Compound & Case & Functional & Remark & Number of conduction electrons per impurity atom \\
\hline
Zn2SnO4 (P4122) with H replacing 3.12% of the O atoms, i.e. 1.5×10²¹ H atoms per cm³ & periodic dopant array (neutral), site among 3 Zn and 1 Sn, lattice not relaxed for doping (undoped r2SCAN), site symmetry 1, without SOC & r2SCAN & not checked against measurements & 1 \\
bulk SnO2 (P42/mnm) in which I substitutes for 2.08 mol% of the O (dopant density 1.1×10²¹ cm⁻³) & neutral dopants in periodic images, cell of undoped host at r2SCAN, Cs, no SOC & LAK on r2SCAN geometries & not checked against measurements; another form is close in energy, and other methods may prefer it & 1 \\